Simulation summary

| Formula | Symmetry | System | Theory | Remark | Result |
|---|---|---|---|---|---|
| amorphous In-Ga-Zn-O (In:Ga:Zn = 2:3:1) | - | Ga atom (bonded to 5 O; 3.56 Å from the defect) at an O vacancy (charge +2; the missing O was bonded to 1 In, 2 Ga and 1 Zn; nearest metals Zn at 2.2 Å, Ga at 2.3 Å, Ga at 2.3 Å, In at 2.5 Å and Ga at 3.3 Å) | r2SCAN | such values missed their lab check; a learned potential made the glass; includes a lasting rearrangement of the glass | quadrupole interaction constant C_Q of the ⁷¹Ga nucleus -8.0 MHz; electric-field-gradient (EFG) asymmetry η 0.30 |
| cubic zirconium nitride | Fm3̄m | gallium hopping between interstitial positions | r2SCAN | - | q_Bader(Ga) at the transition state 0.45 e; m_Ga at the TS 0 Bohr magnetons; saddle-point relaxation volume 23.0 Å^3; shortest Ga-N interatomic distance at the saddle point 1.95 angstrom; shortest Ga-Zr interatomic distance at the saddle point 2.29 angstrom |
| SiH₂Cl₂ on NiSi(111) with mixed Ni/Si termination and a dmap precoverage of 1.9 per nm² | - | 1.54 nm² cell, dmap: 1-dimethylamino-2-propoxide | rev-vdW-DF2 | an adsorbed state may be short-lived; only a state on top of the layer, and a chemisorbed one may have been missed; the layer has a lower arrangement that the search missed | Bader charge on the adsorbate (net) -0.01 e; adsorption-induced work function change 0.31 eV; highest-frequency harmonic mode of the adsorbate 2214 cm^-1 |
| cubic intermetallic CuPd(1 0 0) surface | Pm3̄m | asymmetric Cu/Pd-terminated (1×1) slab, 17.9 Å thick, cut across a 1.49 Å interlayer gap and relaxed, top Cu atom of the Cu face | r2SCAN | - | out-of-plane displacement Δz from the bulk site (positive outward) -0.06 angstrom; magnitude of the lateral shift from the unrelaxed bulk position 0.00 angstrom; Bader charge 0.17 e; shortest copper-palladium distance 2.534 angstrom |
| single W adatom on monolayer h-BN under 1.5% of biaxial tension | - | - | PBEsol | the same calculation in r2SCAN+rVV10 missed its lab check on metal adatoms; a closer site of lower spin may have been missed; functionals disagree on its spin | adsorption energy referenced to the isolated gas-phase atom (negative if bound) -0.372 eV |
| β-Si3N4(0001) with 6.0 NH2 and 6.0 NH per nm² | - | band of the skeletal bend at CH bonded to two C and Ru (mixed with the antisymmetric Ru-C stretch of CH bonded to two C and Ru; the lower in wavenumber of 2 such; 2 modes per cell) at the reacting site after the step N-H* + RuCp2 → N-Ru(C5H5)* + CpH, 1.5 nm² cell | HSE06-D3(BJ) | such values missed their lab check in r2SCAN+rVV10; the product may have lower forms | intensity-weighted average harmonic wavenumber 603 cm^-1 |
| beta-gallium oxide | - | selenium-for-oxygen substitution (Se_{O}), O sublattice position coordinated by 3 Ga atoms, mean separation 1.91 Å, total spin magnetization 1 μB (charge state +1), 0 μB (charge state 0) | DD-r2SCAN | one charge is never the lowest (negative U); such values missed their lab check | PL band width W(0 K) for electron capture by the +1 state 0.49 eV |
| monoclinic HfO2 | P21/c | Y on Hf's site next to Y on Hf's site, charge -1, spin 1/2, about C1 symmetry, nucleus: O with 2 Hf at 2.00 to 2.09 Å and 1 Y at 2.17 Å, 2.82 Å from the atom with the most spin | HSE06 | a lower, rearranged state exists | ¹⁷O A-tensor eigenvalue of smallest magnitude -0.37 MHz; oxygen-17 hyperfine interaction tensor eigenvalue with the middle absolute value -0.51 MHz; largest-magnitude principal value of the ¹⁷O hyperfine tensor -14.6 MHz; core spin-polarisation contribution to A_iso(¹⁷O) 3.80 MHz |
| ZrSiO4 | I41/amd | interstitial Ru | G0W0 from r2SCAN + r2SCAN relaxation energies | a lower state may be missing; less sure for a partly filled d or f shell; a charge may not be stable; the host's gap may be too narrow; not converged with the cell's size; not checked against measurements | (2+/+) CTL above the VBM 4.27 eV; (+/0) CTL above the VBM 4.42 eV |
| Ge(100)-(2×1), with one OH and one H on each dimer, and every OH on the same side of the row, after replacing 0.8 OH per nm² by Cl | - | reaction OH(surface) + HCl(g) → Cl(surface) + H2O(g), 1.28 nm² cell | RPA@PBEsol//r2SCAN+rVV10 | r2SCAN+rVV10 missed its lab check on metals | average reaction energy from zero to this coverage -0.60 eV |
| 4H-silicon carbide | - | carbon–phosphorus complex (C_{Si}–P_{Si}), 4H polytype, charge -1, on the Si site with 4 C at 1.88 to 1.89 Å, atom: C with 3 C at 1.60 to 1.61 Å, part of the defect | HSE06 ΔSCF on r2SCAN geometries | such values missed their lab check | ΔEB(C 1s) relative to the perfect-crystal C site average 0.68 eV |
| monoclinic zirconia | P2₁/c | carbon–titanium complex (C_{O}–Ti_{Zr}), charge -1, spin 1/2, on the O site with 4 Zr at a mean 2.21 Å, about C1 symmetry, nucleus: Zr with 6 O at 2.04 to 2.32 Å and 1 C at 2.26 Å, 2.26 Å from the atom with the most spin | r2SCAN on HSE06 geometries | not checked against measurements; this charge is never the stable one | CQ(⁹¹Zr) -25.9 MHz |